Simulation summary

- Fr2NiCl6 (110) [Fm-3m], 14.5 Å thick layer: PBEsol ionization potential (IP) 6.63 eV
- GaBNP [P3m1], (11-20) surface, 4.8 Å film: MS0 ionization potential (IP) 5.64 eV
- KCuTe (11-20) [P-6m2], 19.7 Å thick layer: HISS ionization potential (IP) 4.38 eV
- Sr2BiI, (11-20) film, about 10 Å thick (on the ordered crystal's own axes), with Sb for the outermost Bi: BLYP ionization potential (IP) 2.90 eV
- α-CuAlBr4 (101), 10.0 Å thick layer: PBEsol+D3(BJ) ionization potential (IP) 5.77 eV
- LiSrP [P63/mmc], (11-20) surface, 4.3 Å film: PBEsol ionization potential (IP) 2.58 eV
- CaScCuSe3 (010) [P2_1/m], 7.7 Å thick layer: PBEsol ionization potential (IP) 5.02 eV
- HgZn2S3 (11-20) [R3m], 7.8 Å thick layer: HSEsol ionization potential (IP) 6.63 eV
- KHfO3 [C2/c], (001) surface, 8.3 Å film: r2SCAN ionization potential (IP) 5.50 eV
- Hf2Zr3S7Se3, vanadium substituting for Hf (next to 2 S and 4 Se) in a sheet, 1 out of 4: HSE12s ionization potential (IP) 6.67 eV
- BeCdSe2 [I-42d], (110) surface, 8.0 Å film: SCAN ionization potential (IP) 6.18 eV
- BeZnTe2 (110) [I-42d], 4.1 Å thick layer: HSE06 ionization potential (IP) 6.10 eV
- KCO2H (100) [Cmcm], 11.7 Å thick layer: HLE17 ionization potential (IP) 8.68 eV
- In3GaAlSb5 [Imm2], (100) surface, 4.5 Å film: vdW-DF3-opt1 ionization potential (IP) 4.94 eV
- In2Te5(II) [C2/c], sheet, 2 layers: MS-PBEl ionization potential (IP) 5.06 eV
- PbTe2 (001) [Pnnm], 4.7 Å thick layer: HSE06 ionization potential (IP) 5.02 eV
- HgBiAs [R3m], (11-20) surface, 6.0 Å film: HSE06 (remark: doubtful: this k-mesh is coarse for a metal) ionization potential (IP) 4.64 eV
- ZnP2 [Pna21], (100) surface, 9.2 Å film: HISS ionization potential (IP) 5.60 eV
- K2CdSnS4 [C2], (100) surface, 17.7 Å film: HISS ionization potential (IP) 6.78 eV
- Pb4SnSSe4 (100) [I4/m], 9.5 Å thick layer: LDA ionization potential (IP) 4.83 eV
- BiSO3F [P21/m], (010) surface, 10.6 Å film: r2SCAN ionization potential (IP) 6.53 eV
- FrNa2P (100) [Pmmn], 9.9 Å thick layer: r2SCAN+D4 ionization potential (IP) 2.76 eV
- Ba3Si2As4 [C2/c], (001) surface, 12.9 Å film: HSE06 ionization potential (IP) 4.08 eV
- alpha-Gd2S3 (001), 22.6 Å thick layer: HSE06 ionization potential (IP) 4.74 eV